Nowotny–Juza LiZnP
functional: PBE
calculated least direct gap: 1.49 eV

ErAu2 (I4/mmm)
functional: r2SCAN
lattice constant a: 3.686 Å
lattice constant c: 8.933 Å
experiment: a = 3.665, c = 8.932 Å (CaC2 type)